{"formula": "Al2Cu2SeS3", "sg": "C2", "xc": "r2SCAN", "formation energy [eV per atom]": -0.91}
{"formula": "VHfI6", "sg": "P-31m", "xc": "r²SCAN+U", "formation energy [eV per atom]": -0.95}
{"formula": "SbO3H", "sg": "Fdd2", "xc": "r2SCAN", "formation energy [eV per atom]": -1.28}
{"formula": "NaBS2", "sg": "R-3c", "xc": "r²SCAN+rVV10", "formation energy [eV per atom]": -0.91}
{"formula": "Tl2WCl6", "sg": "I4/mmm", "xc": "r2SCAN", "formation energy [eV per atom]": -1.17}
{"formula": "In2GeSe", "sg": "P-4m2", "xc": "r2SCAN", "formation energy [eV per atom]": -0.33}
{"formula": "beta-K2SO4-type potassium selenate", "xc": "r2SCAN", "formation energy [eV per atom]": -1.55, "observed": "formation enthalpy = -1121.3 kJ/mol, or -1.6602 eV/atom (298.15 K, reaction calorimetry)"}
{"formula": "Ni4Zr3Sb4", "sg": "I-42m", "xc": "r2SCAN", "formation energy [eV per atom]": -0.73}